First-principles data

CdPo (F-43m, No. 216), neutral Po antisite on the Cd site (Po_Cd), cadmium-rich, 32 atoms/cell by DFT-PBEsol => formation energy 2.73 eV